Q: What does DFT-r2SCAN give for LaRh₂In [P4/mmm]?
A: The mean Bader effective charge Q_B of La is 1.33 e, the mean Bader effective charge Q_B of Rh is -0.81 e and the mean Bader effective charge Q_B of In is 0.28 e.

Q: What does DFT-r2SCAN give for CaRuO₃ [I4/mcm]?
A: The mean Ru spin moment together with the spin it induces in its surroundings is 1.99 Bohr magnetons.

Task: estimate the DFT-r2SCAN result for MgRh2Sn [Fm-3m] (remark: metallic, and in good metals electrons carry most of the heat).
Answer: ratio of bulk to shear moduli (K/G) 2.52, longitudinal acoustic velocity 5.21 km s⁻¹, transverse sound velocity 2.66 km s⁻¹, v_m 2.98 km s⁻¹, Debye temperature θ_D 355 K and minimal lattice thermal conductivity (k_min) 0.94 W/(m K)

Q: What does DFT-r2SCAN give for Mg₃Sc₄S₈ [C2/m] (remark: metallic, and in good metals electrons carry most of the heat)?
A: The ratio of bulk to shear moduli (K/G) is 1.47, the longitudinal acoustic velocity is 7.15 km s⁻¹, the transverse sound velocity is 4.27 km s⁻¹, the v_m is 4.72 km s⁻¹, the Debye temperature θ_D is 529 K and the minimal lattice thermal conductivity (k_min) is 1.2 W/(m K).